At the r2SCAN+rVV10 level, a P4mm BaTiO₃(001) ferroelectric capacitor with RuO₂-terminated SrRuO₃(001) top and bottom electrodes in short circuit (17 cation planes thick, ending in BaO, at -2% biaxial strain, cubic perovskite SrRuO3 strained to fit the film, abrupt single-domain model, at the interface that the polarization points away from) (remark: not checked against measurements) shows an areal density of contacts from the film's Ba to the electrode's Ru of 26.5 per nm², a shortest length of contacts from the film's Ba to the electrode's Ru of 3.44 Å, a mean length of contacts from the film's Ba to the electrode's Ru of 3.44 Å, an areal density of contacts from the film's Ba to the electrode's Sr of 6.6 per nm², a shortest length of contacts from the film's Ba to the electrode's Sr of 4.09 Å and a mean length of contacts from the film's Ba to the electrode's Sr of 4.09 Å.